First-principles data

[r²SCAN+rVV10] chalcopyrite-type zinc tin antimonide (101)/chalcopyrite silver gallium telluride (101) heterointerface, lattice match 2 (remark: this method missed its lab check): valence band offset of the film with respect to the substrate = 0.32 eV, conduction band offset of the film with respect to the substrate = -0.24 eV
[r²SCAN+rVV10] GeIrTe4 (space group C2/m), 193Ir Mössbauer spectrum: iridium quadrupole splitting Δ = 1.26 mm/s, V_zz(Ir) = 7.69 ×10²¹ V/m², EFG asymmetry parameter η at the Ir site = 0.62
[HSE06 with spin–orbit coupling] W2MoSe4S2 (space group P3m1, No. 156), holes: largest ratio of power factor to scattering time at room temperature = 2.7 ×10¹⁰ W/(m K² s), largest ratio of power factor to scattering time at 600 K = 7.8 ×10¹⁰ W/(m K² s), largest ratio of power factor to scattering time at 900 K = 17 ×10¹⁰ W/(m K² s)
[r²SCAN with spin–orbit coupling] RbKCrO3 (rubidium potassium chromium oxide) (space group P-1, No. 2): magnetocrystalline anisotropy constant = 0.024 MJ/m³
[r²SCAN with HSE06 band edges] scheelite-type potassium pertechnetate, nitrogen substitutional on oxygen: classical energy barrier to non-radiative electron capture by the defect in charge state 0 = 0.19 eV
[DFT (r2SCAN)] intermetallic Ta2Ru3Sn (space group Pmmm, No. 47): average volume per atom = 16.0 Å3/atom
[r²SCAN with spin–orbit coupling] Ni3Pt (space group I4/mmm): orbital contribution to the Pt magnetic moment with spins oriented along the c axis = 0.114 μ_B
[r²SCAN+rVV10] C18H42O2OsP2 (space group P-1, No. 2), 189Os Mössbauer spectrum: Os Mössbauer quadrupole coupling constant e²qQ = 35.71 mm/s, V_zz(Os) = 50.1 ×10²¹ V/m², EFG asymmetry parameter η at the Os site = 0.80